Q: What does PBEsol give for intermetallic LaCe₂In₂ [Imm2, orthorhombic] (remark: doubtful: the cell and its end members may not have kept one structure)?
A: The mixing enthalpy with respect to Immm La₃In₂ and Immm Ce₃In₂ is 6.444 meV atom⁻¹.